r2SCAN+rVV10 gives a bilayer of α-In2Se3-type Al2Se3 (fourfold side down) on α-In2Se3-type Al2Se3 (fourfold side up) with its upper layer shifted 1/6 of the cell's long diagonal from AcBbA AbBcA stacking (sites lettered from the bottom, anions in capitals, AcBbA BcCaB is at 1/3) (remark: not checked against measurements) an energy relative to AcBbA BcCaB stacking of 37.70 meV per unit cell, an interlayer spacing between the facing atomic planes of 3.674 Å and an electrostatic potential step (vacuum above minus below) of 0.8 mV.